Computed values

## BiSbSe2Te (R3m, rhombohedral)
DFT (LDA) results
stiffness matrix element C33: 60.76 GPa
stiffness matrix element C44: 39.62 GPa